First-principles data

With DFT-HSE06, we obtain for Cs2 Cu2 Pa1 S4 [C2/m, No. 12] a computed least direct gap of 1.52 eV.
Calculations on Ba1 Rh6 Sb4 [P$\bar{6}$m2, No. 187] with DFT-r2SCAN yield an interband ε2 (0.5 eV) of 40, an interband ε2 (0.75 eV) of 24, an interband ε2 (1 eV) of 25, an interband ε2 (1.25 eV) of 25, an interband ε2 (1.5 eV) of 25 and an interband ε2 (2 eV) of 22.
Calculations on C$_4$H$_6$ClLiO$_6$ [P$\bar{1}$, No. 2] with r²SCAN+rVV10 yield an electron effective mass of 6.00 m_e.
Calculations on Cu3 Ga8 Zn2 [P2/m, No. 10] with DFT-r2SCAN yield an interband ε2 (3 eV) of 11 and an interband ε2 (5 eV) of 4.5.
With DFT-r2SCAN, we obtain for Au2 Ca1 Sc1 [P4/mmm, No. 123] a states at the Fermi level per eV per atom of its element (Ca 3d) of 0.52, a states at the Fermi level per eV per atom of its element (Sc 3d) of 0.90 and a states at the Fermi level per eV per atom of its element (Au 5d) of 0.075.
With DFT-r2SCAN, we obtain for Ni1 Ru1 V6 [Pm$\bar{3}$, No. 200] a volume of 12.9 Å³/atom.
Calculations on As1 Se3 Sr1 [P2$_1$/c, No. 14] with DFT-HSE06 yield a computed band gap of 2.37 eV.
With r²SCAN+rVV10, we obtain for Cl6 In2 Rb1 Sc1 [R$\bar{3}$, No. 148] an electron mass (in the ab plane) of 5.5 m_e and an electron mass (along c) of 3.5 m_e.
With r²SCAN+rVV10, we obtain for C12H22N2O2S2 [P-1] an electron density of states mass of 11 m_e, an effective density of conduction states at 300 K of 8.8e+20 per cm³, a distance to the next conduction band of 0.00 eV, a hole mass of 8.0 m_e, a hole density of states mass of 10 m_e and an effective density of valence states at 300 K of 8.1e+20 per cm³.
Calculations on Cd1 Se4 Sn1 Tl2 [I$\bar{4}$2m, No. 121] with r²SCAN + SOC yield a valence spin splitting of 0.00 meV and a conduction spin splitting of 0.00 meV.
Calculations on β-OsP$_4$ with DFT-r2SCAN yield an elastic constant (C11) of 296 GPa, an elastic constant (C12) of 114 GPa, an elastic constant (C13) of 108 GPa, an elastic constant (C22) of 303 GPa, an elastic constant (C23) of 108 GPa and an elastic constant (C33) of 302 GPa.
Calculations on Pr2 Pt3 Si5 [Ibam, No. 72] with DFT-r2SCAN yield a shear modulus of 72.9 GPa, a Young's modulus of 188 GPa, a Poisson ratio of 0.29, a density of 9.41 g/cm³, a hydrostatic bulk modulus of 147 GPa and a universal anisotropy index of 0.15.